With r2SCAN+D3(BJ), we obtain for a 2D sheet of IrPt2S6 (No. 12) (layer number N = 1) a mean NN distance of 2.376 Å, a geometric thickness (center to center of the outermost atoms) of 2.529 Å, a unit-cell edge length a of 3.515 Å and a unit cell dimension b of 18.34 Å. Calculations on O8SiSn6 (No. 216) with GGA-PBEsol yield a single-crystal elastic constant C44 of 27.74 GPa and a Hill-averaged Poisson ratio of 0.285. Calculations on a neutral O vacancy (site 4 of 4) in CuO7Rb4Si2 (No. 2) (28-site supercell) with r²SCAN yield a M_tot per cell of 2 Bohr magnetons and a maximum spin magnetic moment on a single atom of 0.617 Bohr magnetons. With GGA-PBEsol, we obtain for a (10-10) slab of Ni3Ta2Zn (No. 194) (8.4 Å thick film) a calculated band gap of 0.0 eV. Calculations on a substitutional O impurity at the C site in CHfN2Zr2 (No. 139) (1 of 5 replaced) with r²SCAN yield a unit-cell edge length a of 3.252 Å, a cell parameter along the c axis of 13.81 Å, a ⟨d⟩ from the doped site to its 6 NNs of 2.373 Å and a per-atom volume change ΔV/V0 of -0.387 %. With r2SCAN+D3(BJ), we obtain for Cd3Hg2ZnSbSe5 (Cm) (far pair) (remark: doubtful: it includes the strain energy of another functional's geometry) a pair binding energy (negative = bound) of 0.019 eV. With HISS, we obtain for the (100) surface of AuSnAs (C2) (16.7 Å film) (remark: doubtful: it includes the strain energy of another functional's geometry) an E_surf of 0.6 J m⁻². Calculations on K substituting for Rb in RbAuTe (P63/mmc) (1 in 8) with GGA-PBEsol yield a substitution energy E_sub of 0.0 eV. Calculations on a neutral N vacancy (site 4 of 5) in ordered Hf0.75Ti0.25N (No. 12) (48-site supercell) with r2SCAN+rVV10 yield a D(E) averaged from about 0.4 eV below to about 0.4 eV above EF of 0.344 states/eV per atom. With GGA-PBEsol, we obtain for a substitutional Pt impurity at the Zr site (4-fold site) in GeO8Zr3 (No. 121) (1 of 12 replaced) a calculated largest energy gap near the Fermi level of 2.011 eV and a calculated HOMO-LUMO gap of 2.011 eV. Calculations on a (11-20) slab of ordered Mg0.2Zn0.8S0.6Te0.4 (No. 160) (8.0 Å thick film) with HSE03 yield a calculated band gap of 2.8 eV. With GGA-PBEsol, we obtain for Al10As10GaInSb2 (No. 42) (remark: doubtful) a hole conductivity effective mass (directional harmonic mean) of 0.367 m₀.